[PET-OMat-S+D3(BJ) (machine-learned potential)] In₂NP in Pmn2₁, (100) slab, film thickness 5.7 Å: surface energy = 1.01 J/m2
[WC] CrB-type calcium monosilicide, (001) slab, film thickness 9.7 Å (remark: doubtful: it includes the strain energy of another functional's geometry): surface energy = 0.90 J/m2
[PBE+D3(BJ)] ordered WS₁.₅Se₀.₅ in Pm, two-dimensional structure, N = 2 layers: computed band gap = 1.20 eV
[GLLB-SC] ordered SnSe₀.₅Te₀.₅ in P2₁/m, two-dimensional structure, N = 2 layers: computed band gap = 1.53 eV
[PET-OMat-S (machine-learned potential)] cubic RbCdF3 in Pm-3m, neutral Rb vacancy, 40-atom cell, from the pure elements: formation energy = 4.88 eV
[DFT-LDA] rock-salt MnO in Fm-3m (remark: not the ground state): density of states within about 0.2 eV of the Fermi level = 0.543 states/eV per atom, mean Fermi velocity = 3.889 10⁵ m/s, spin polarisation near the Fermi level = 34.17 %, largest spin moment on one atom = 3.911 μB; vs experimental value: ordered moment 5 μB (for Mn, neutron diffraction)
[DFT (PBEsol)] AlCuLi₂As₂ in R3m, (11-20) slab, film thickness 8.3 Å: surface energy = 0.55 J/m2
[PBE+rVV10L] alpha-SnO in P4/nmm, sheet, 4 layers: electron affinity = 4.02 eV; vs experimental value: SnO (P4/nmm): electron affinity 3.8 eV (printed film about 4 nm thick, UPS)